Computed values

rev-vdW-DF2 predicts that SiCl₃N(CH₃)₂* dissociation to SiCl₂N(CH₃)₂* + Cl* on the NiSi(111) surface exposing both Ni and Si (remark: not checked against measurements) has a reaction energy (each species adsorbed separately) of -1.77 eV. r2SCAN+rVV10 predicts that wurtzite AlN with Ca on 16.7% of the cation sites and Si on 16.7% of the cation sites ((0001) film at +1% biaxial strain, one quasi-random Al32Ca8Si8N48 cell, single domain) (remark: this method missed its lab check) has a piezoelectric constant d33,f of a clamped film (along its normal) of 4.48 pm/V. optB88-vdW on rev-vdW-DF2 geometries gives an ordered monolayer of the phosphonic acid C2H7O3P (R-PO(OH)2 → RPO3H* + H*, R = ethyl, H* on a surface anion) on bare (-111) surface of the monoclinic polymorph of ZrO₂ (remark: this kind of calculation missed its lab check; at one density or more, a proton has passed between the heads, so the equation gives their average form; at one density or more, protons moved, so the layer isn't quite the equation's product) a packing density with the lowest energy per molecule (out of 2.25 and 4.51) of 2.25 molecules/nm². r2SCAN+rVV10 on rev-vdW-DF2 geometries predicts that an ordered monolayer of the phosphonic acid C4H11O3P (R-PO(OH)2 → RPO3H* + ½ H2, R = butyl) on bare Ru(0001) substrate (molecules packed at 3.97 per nm², 1 to a cell) (remark: not checked against measurements) has a reaction energy per molecule (from the uncoated surface and the gas, negative if favourable) of -2.61 eV and a work function of the uncoated surface of 5.17 eV.